Simulation summary

Within rev-vdW-DF2, Pt4 cluster adsorbed on monolayer MoTe₂ (no chemical reaction with the support) (remark: the same calculation in r2SCAN+rVV10 missed its lab check) is found to have an energy of the heaped or upright form relative to the flat-lying form of -0.70 eV.
a near-interfacial O_i defect in the a-HfO₂/single-layer WS₂ heterostructure (0.3 Å into the monolayer WS2 from interface 1, bonded to 3 Hf at charge +1, bonded to 3 Hf at charge -2, Fermi level at the VBM of monolayer WS2, against O2 molecules) was studied in HSE06+D3(BJ) (remark: one site in one model; includes a wider rearrangement of the stack; the defect moves or rebonds away from this site; not converged with the cell's size; not checked against measurements), where its ΔE_f, charge state 0 equals -0.67 eV.
The reaction Sn (adatom) + Si (top layer) → Sn (top layer) + Si (adatom) (an adatom's exchange into the top layer) on clean Si(001)-2×1 at an in-plane strain of +1.5% (slab model with a 2.44 nm² lateral cell) was studied in r2SCAN+rVV10, where its change in zero-point energy on reaction equals 0.00 eV.
a CuInP2S6-type monolayer of CuInP2Se6 (at +1% biaxial strain, in a form with no polar shift, on the polar form's lattice) was studied in DFT-LDA (remark: not checked against measurements), where its energy difference from the polar phase equals 70.3 meV per 10-atom cell.
An F atom (in ClF2; bonded to Cl; F-Cl 1.77 Å) of reacted ClF3 (split into ClF2HO (with OH from the slab, with no bond to the surface) and F (on Si)) on α-cristobalite SiO2(101) with 4.9 single silanols per nm² (coverage 0.61 per nm²) was studied in r2SCAN ΔSCF on r2SCAN+rVV10 geometries (remark: not checked against measurements; other products may be lower), where its F 1s chemical shift referenced to gas-phase ClF₃, mean of 3 F bonded to Cl equals -3.39 eV, its F 1s initial-state CLS relative to the F bonded to Cl in the free ClF₃ molecule, mean of 3 such atoms equals -2.39 eV and its core-hole screening (final-state) term of the F 1s shift relative to F bonded to Cl in gaseous ClF₃, a 3-atom average equals -1.00 eV.
Within HSE06//r2SCAN+rVV10, initially bare α-MoO3(010), after adsorbing 7.0 HBr per nm² (1.29 nm² cell) (remark: a rebuilt layer, which a real surface needn't reach; the slab may be too thin) is found to have a VBM of the upper half of the slab vs. vacuum of -7.83 eV and a LUMO energy of the top half of the slab with respect to the vacuum level of -5.90 eV.
C at a vacancy trap on the Zr sublattice of ZrSi₂ (space group Cmcm) (C with 3 Si and 1 Zr neighbors) was studied in RPBE on rescaled r2SCAN geometries (remark: not checked against measurements), where its binding energy of interstitial carbon to the vacancy excluding ZPE (positive for attraction) equals 1.10 eV and its trapping energy of interstitial carbon at the vacancy (positive if trapping is favourable, including r2SCAN zero-point energy) equals 1.11 eV.
The recoil ejection of Si from the surface of β-Si₃N₄(10-10), initially bare, with 2 N replaced by 3 O at 0.8 per nm² (outward kick perpendicular to the surface on the Si atom (3 Si-N plus 1 Si-O surface bonds, 2.20 Å below the top atom), 1.32 nm² supercell at 0 K) was studied in r2SCAN meta-GGA (remark: not checked against measurements), where its E_removal (neutral Si to infinite separation, unrelaxed) equals 16.85 eV.
Within RPBE on r2SCAN+rVV10 geometries, (001)-oriented polar orthorhombic Hf₀.₅Zr₀.₅O₂ (space group Pca2_1) between short-circuited oxygen-terminated IrO₂(100) electrodes (8 cation planes thick, ordered alloy, rutile IrO2 strained to fit the film, abrupt single-domain model, polarization counted from cubic fluorite, with 1/2 O added and 1/2 H added for each outermost cation at its top interface, polarized away from the top interface) (remark: not checked against measurements; the reference film became distorted at an interface) is found to have a top-interface CBO shift from the stoichiometric-interface value of 0.22 eV.
Substitutional Ga on the Al site in NbAl₃ (space group I4/mmm) (lowest-energy inequivalent site, rich limits bounded by the elemental phases or spontaneous vacancy formation, competing compounds not considered) was studied in r2SCAN meta-GGA (remark: not checked against measurements), where its solution energy of Ga under Nb-rich conditions, relative to bulk Ga equals -0.55 eV and its solution energy of Ga under Al-rich conditions, relative to bulk Ga equals 0.09 eV.
A complex of substitutional N on the O site and substitutional N on the O site in monoclinic HfO₂ (space group P2₁/c) (O sites: CN = 3 to Hf, d_avg = 2.08 Å, and CN = 3 to Hf, d_avg = 2.08 Å, M = 1 μB (q = +3), 2 μB (q = +2), metastable at q = +3) was studied in r2SCAN meta-GGA (remark: it has rearranged away from the named sites; the spin is unsure), where its total mass-weighted distortion ΔQ (+3/+2) equals 2.65 amu^½ Å and its largest single-atom relaxation between charge states +3 and +2 equals 0.14 Å.
Within r2SCAN meta-GGA, one fluorine atom introduced into the amorphous W₄N structure (most stable site in one supercell, with W atoms at 2.12, 2.17 and 2.28 Å) (remark: a learned potential made the glass) is found to have a partial charge on fluorine from Bader analysis of -0.76 e, an estimated partial volume per F atom of 2.1 Å³ and a maximum host-atom displacement (N atom) of 1.46 Å.
Within r2SCAN meta-GGA, a freestanding (10-10) thin film (t = 1.11 nm) of Ni₂Al₃ (space group P-3m1) (thickness 10 atomic layers, two Al-terminated surfaces, T = 300 K, I ∥ [1-210]) (remark: not checked against measurements) is found to have a width-normalized ballistic conductance at ΔE_F = -0.2 eV of 6.99 G₀/nm, a width-normalized ballistic conductance at ΔE_F = -0.1 eV of 6.30 G₀/nm, a width-normalized ballistic conductance at ΔE_F = +0.1 eV of 6.65 G₀/nm and a width-normalized ballistic conductance at ΔE_F = +0.2 eV of 7.06 G₀/nm.
A complex of substitutional La on the Zr site and substitutional Y on the Zr site in m-ZrO₂ (global-minimum configuration found for each charge state) was studied in HSE06 hybrid DFT (remark: the pair may not be bound; not checked against measurements), where its ΔE^f (q = -2, E_F = E_v, hydrostatic, ΔV/V_0 = -1.5%) equals 396 meV, its ΔE^f (q = -2, E_F = E_v, hydrostatic, ΔV/V_0 = +1.5%) equals -400 meV, its change in defect formation energy at +2% biaxial strain in the (001) plane for charge state -2, with the Fermi level at the VBM equals -762 meV, its formation energy relative to the unstrained crystal at -1% strain under [100] uniaxial stress, charge -2, Fermi energy at the valence band edge equals 175 meV and its formation energy relative to the unstrained crystal at +1% strain under [100] uniaxial stress, charge -2, Fermi energy at the valence band edge equals -184 meV.
Within r2SCAN+rVV10, one HF molecule in a-SiO_x with x = 1.5 (simulation cell: Si₄₄O₆₆) (most stable site in a single supercell, center 2.74 Å from the nearest unperturbed host atom, shortest guest–host distance d(H–O) = 1.75 Å, static) (remark: the glass is a bond-switching model) is found to have a molecular Bader charge of -0.04 e, a molecular bond length d of 0.951 Å, a maximum displacement d_max of any glass atom of 0.11 Å and a distortion energy of the glass matrix of 0.06 eV.
Within ωB97X-D3(BJ), the gas-phase reaction MoCl5 + Si(OH)(OSiH3)3 → Mo(OH)Cl4 + SiCl(OSiH3)3 (second reactant: a molecular model of a lone silanol; surface modeled: silica) is found to have a Δ_rS(298 K, 1 bar) of 0.9 J/(mol K).